Calculated properties

fluorinated α-Al2O3 (0001) surface with an F coverage of 15.3 nm⁻², ligand transfer F* + Zn(CH3)2 → CH3* + ZnF(CH3), which hands CH3 to a top Al atom (originally bonded to 3 O and 3 F), 1.37 nm² cell by RPBE//r2SCAN+rVV10 (remark: not checked against measurements; a surface atom is also pulled from its site; the product has a lower form) => ΔE (separated reactants → separated products) 2.21 eV, energy of the desorbed gaseous product relative to its adsorbed state 0.68 eV
elementary step BHCl2* + * → BHCl* + Cl* on Ni(111) by rev-vdW-DF2 (remark: not checked against measurements) => energy of reaction with all species adsorbed separately -0.66 eV